Calculations on the (11-20) facet of InGa2Sb3 in P3m1 (6.6 Å film) with revPBE+D3 (remark: doubtful: it includes the strain energy of another functional's geometry) yield a surface energy per unit area of 0.6 J m-2. With DFT (PBE), we obtain for the (001) facet of Hf2ZrC3 in Immm (4.9 Å film) (remark: doubtful: it includes the strain energy of another functional's geometry) a surface energy per unit area of 3.8 J m-2. Calculations on the (010) surface of CoCuSi2 in Pmn21 (10.4 Å film) with DFT-LDA (remark: doubtful: it includes the strain energy of another functional's geometry) yield a surface energy per unit area of 2.3 J m-2. With MACE-MPA-0 (machine-learned potential), we obtain for the (11-20) facet of SnCdTe2 in R-3m (4.4 Å film) a surface energy per unit area of 0.1 J m-2. Calculations on the (001) facet of B20 AlPt in P213 (7.3 Å film) with MEAM (force field) yield a surface energy per unit area of 1.3 J m-2. Calculations on the (110) facet of Fe2PtPd in Pmmm (6.5 Å film) with SevenNet-l3i5 (machine-learned potential) yield a surface energy per unit area of 1.9 J m-2. Calculations on the (010) facet of PtNiGeSi in P21/m (7.2 Å film) with r2SCAN meta-GGA yield a surface energy per unit area of 1.6 J m-2. With vdW-DF2, we obtain for the (0001) facet of Ge in P63/mmc (12.0 Å film) (remark: doubtful: it includes the strain energy of another functional's geometry) a surface energy per unit area of 0.2 J m-2. In the lab, Ge (Fd-3m) shows a surface energy of 1.06 J/m² ({111} implied). Calculations on the (110) facet of PbGe in F-43m (6.8 Å film) with PET-OMAD-S (machine-learned potential) yield a surface energy per unit area of 0.5 J m-2. With DFT (PBEsol), we obtain for the (11-20) facet of ordered CeP0.5As0.5 in R-3m (4.1 Å film) a surface energy per unit area of 1.3 J m-2. With PET-OMat-S (machine-learned potential), we obtain for the (0001) facet of beta-Si3N4 (7.3 Å film) a surface energy per unit area of 2.7 J m-2. Measurements on Si3N4 (phase not stated) find a mean surface energy of 1.8 J/m² (clean powder). Calculations on the (11-20) facet of TiNiSi4 in R-3m (3.6 Å film) with DFT (PBEsol) yield a surface energy per unit area of 1.6 J m-2. With r2SCAN meta-GGA, we obtain for the (100) facet of CsAg3S2 in C2/m (14.6 Å film) a surface energy per unit area of 0.4 J m-2. Calculations on the (110) facet of MoGeSi in I4mm (4.6 Å film) with PBE+D2 (remark: doubtful: it includes the strain energy of another functional's geometry) yield a surface energy per unit area of 2.4 J m-2. Calculations on the (110) facet of bcc W (6.8 Å film) with spline MEAM (force field) yield a surface energy per unit area of 2.9 J m-2. Experimentally, W (Im-3m) has a mean surface energy of 2.8 J/m² (solid-vapor surface). Calculations on the (010) facet of Mg2HgZnSe4 in Cm (6.3 Å film) with DFT (PBEsol) yield a surface energy per unit area of 0.4 J m-2. Calculations on the (11-20) facet of MgCd2SeTe2 in P3m1 (8.9 Å film) with revTPSS (remark: doubtful: it includes the strain energy of another functional's geometry) yield a surface energy per unit area of 0.2 J m-2. With DFT-LDA, we obtain for the (110) surface of Na2Mg2SbAs in Pmma (6.7 Å film) (remark: doubtful: it includes the strain energy of another functional's geometry) a surface energy per unit area of 0.7 J m-2. Calculations on the (11-20) surface of LiCl in P63mc (5.9 Å film) with vdW-DF-cx yield a surface energy per unit area of 0.4 J m-2. Calculations on the (110) surface of MgZnO2 in P4/mmm (6.4 Å film) with SevenNet-l3i5 (machine-learned potential) yield a surface energy per unit area of 0.7 J m-2. Calculations on the (100) facet of PtBi2 in I4/mmm (8.5 Å film) with DFT (PBE) yield a surface energy per unit area of 0.6 J m-2. Calculations on the (10-10) facet of Tl4V2O7 in P-3m1 (15.8 Å film) with SevenNet-0 (machine-learned potential) yield a surface energy per unit area of 0.2 J m-2. With RPBE, we obtain for the (100) facet of ordered Sn0.5Si0.5O2 in Pmn21 (9.0 Å film) (remark: doubtful: it includes the strain energy of another functional's geometry) a surface energy per unit area of 0.9 J m-2. Calculations on the (110) surface of Nb2Mo3 in C2/m (12.7 Å film) with r2SCAN meta-GGA yield a surface energy per unit area of 3.1 J m-2.